When Sn$_3$Ge$_5$C$_2$ (Imm2, no. 44) is calculated with MACE-MPA-0 (machine-learned potential), the enthalpy of formation is 0.46 eV per atom.